DFT results

Formula & Symmetry & Case & Method & Remark & Calculated ε(lowest unoccupied) − ε(highest occupied) [eV] & Total spin magnetic moment of the cell [μB] & Largest local spin magnetic moment μ_spin [μB] \\
\hline
InGaBAs3 & P1 & Fe substituting for Ga (site 2 of 2), 1 in 4 & HSE06 & doubtful: the cell isn't fully relaxed & 0.000 & 3.75 & 3.338 \\